Calculated properties

Q: What does PBEsol give for triclinic W3O6(BO3)2 (P1)?
A: The theoretical minimum vertical gap between the valence and conduction bands is 2.47 eV.

Q: What does r2SCAN+rVV10 give for rhombohedral Lu2Cd3Sn3 (R-3m)?
A: The total magnetic moment per atom is 0.0 μ_B/atom.

Task: estimate the r2SCAN, of the electrons alone result for monoclinic GeO(SO4) (C2/c).
Answer: linear birefringence 0.067 and refraction index 1.748

Q: What does r2SCAN+rVV10 give for orthorhombic Sc2Se2S (Immm)?
A: The Fröhlich polaron coupling constant αe of conduction-band electrons is 0.90, the large-polaron binding energy Ep (electrons) is 36.9 meV, the Fröhlich hole–LO-phonon coupling constant α is 0.77, the large-polaron binding energy Ep (holes) is 31.9 meV, the mean LO-phonon energy ELO is 41 meV and the static dielectric constant used in the polaron calculation is 20.6.

Task: estimate the rev-vdW-DF2 result for monoclinic Cd3HfCl6 (C2/m).
Answer: total magnetic moment per atom 0.0 μ_B/atom

Q: What does PET-MAD, harmonic (on a structure that the potential relaxed and DFT didn't) give for orthorhombic RbBa3Bi2H (Imm2) (element: Ba)?
A: The wavenumber of the lowest-lying q = 0 optical phonon computed with an ML potential (negative for an unstable mode) is 40 cm-1, the ω_max(Γ) (MLIP, no LO-TO splitting) is 875 cm-1, the lowest phonon frequency at cell-doubling wavevectors from a machine-learning potential (negative if imaginary) is 21 cm-1, the largest imaginary phonon frequency from a machine-learning potential (given as negative, 0 if none) is 0 cm-1, the highest phonon frequency from a machine-learned interatomic potential is 941 cm-1 and the average vibrational frequency calculated with a machine-learned force field is 162 cm-1.

Q: What does r2SCAN give for cubic Ba2MgMoO6 (Fm-3m)?
A: The theoretical Kane parameter Ep for the transition across the lowest direct bandgap is 0.00 eV.

Task: estimate the r2SCAN result for PtSnSe (R3).
Answer: optical permittivity ε_opt 20.71, lowest Γ-point optical vibrational wavenumber 82 cm-1 and maximum zone-center phonon frequency with LO-TO splitting 218 cm-1